First-principles data

- HfWN2 in P-6m2: SCAN (remark: doubtful: it includes the strain energy of another functional's geometry) heat of formation -0.90 eV atom⁻¹
- Sn2W2MoS10, free-standing 2D crystal: r2SCAN heat of formation -0.48 eV atom⁻¹
- IrAl in Pm-3m, No. 221, using the NiAl cell parameters: rev-vdW-DF2 B0 417 GPa
- CsCdSb in P4/nmm, No. 129: HSE06 calculated energy gap 0.00 eV
- SiGe in Pm, No. 6, biaxially strained by +2% in the (001) plane: HSE06@PBE calculated energy gap 0.56 eV; vs observed: Si0.5Ge0.5 (alloy, amorphous): optical gap = 1.43 eV (film, hydrogenated a-Si,Ge:H, about 50 at.% Ge, magnetron sputtered, Tauc plot)
- MnCoPt3Pd3 in P-4m2, No. 115: revTPSS total magnetic moment per atom 0.95 μ_B/atom
- HfZrS4 in P-3m1, No. 164: PBE+D3(BJ) lowest ω_opt(Γ) (< 0 if imaginary) 29.61 cm-1, mean high-frequency relative permittivity 9.588, direction-averaged n(0) 3.096
- MgB2Br8 in P-3m1, No. 164: PBE0@PBE calculated energy gap 4.03 eV
- InGa5P5As in P3m1, +2% uniaxial strain along [0001]: GFN1-xTB (tight binding) E_strain 3.344 meV per atom, σ_uniaxial (tensile > 0) 2.316 GPa
- Ga4Al2SbAs5 in P3m1: MACE-MPA-0 (machine-learned potential) heat of formation -0.35 eV atom⁻¹
- PbMnSe2 in I4_1/amd, No. 141: SevenNet-0 (machine-learned potential) heat of formation -0.47 eV atom⁻¹
- Ga2S2Se in P-3m1: PBE+D3(BJ) (remark: doubtful) avg. NN distance rNN 2.334 angstrom, shortest Ga–neighbor distance in the first coordination shell 2.315 angstrom
- HfZr2O6 in I4/mmm, No. 139: PBE V/N 11.1 A^3/atom
- B4N3P in P-6m2, No. 187: PBE+D3(BJ) calculated min. direct gap 0.300 eV
- Hf4C3N in R-3m, No. 166, biaxially strained by -0.5% in the (0001) plane: PBE strain component in the direction normal to (0001) 0.255 %
- Ta2Cr2TiC5 in I4/mmm, No. 139: SevenNet-l3i5 (machine-learned potential) V/N 10.1 A^3/atom
- Ge2HfN4 in Cc, No. 9, biaxially strained by +1% in the (100) plane: PBEsol longest N bond length in the first coordination shell 2.076 angstrom, strain component in the direction normal to (100) -0.604 %
- Mn2STe in P-6m2, No. 187: r2SCAN+rVV10 total magnetic moment per atom 0.00 μ_B/atom
- stannite copper cobalt tin selenide, biaxially strained by -1.2% in the (110) plane: PBEsol strain component in the direction normal to (110) 1.257 %
- La2YAl3O9 in P-3m1, +1.6% uniaxial strain along [11-20]: r2SCAN+D3(BJ)-ATM V/N 10.6 A^3/atom
- HfPtS2Se2 in P3m1, No. 156: r2SCAN+D3(BJ) unit cell dimension a 3.647 angstrom, cell parameter along the c axis 23.23 angstrom, mass per unit volume 7.393 g/cm3, avg. NN distance rNN 2.507 angstrom, shortest S–neighbor distance in the first coordination shell 2.423 angstrom, longest S bond length in the first coordination shell 2.533 angstrom
- Fe2Au3 in I4/mmm, No. 139: EAM (force field) V/N 14.7 A^3/atom
- In2NAs in P3m1, -1% biaxial strain in the (0001) plane: r2SCAN calculated energy gap 0.00 eV
- CoNiO2 in P2/m, No. 10: LDA shortest Co–neighbor distance in the first coordination shell 2.040 angstrom, longest Co bond length in the first coordination shell 2.049 angstrom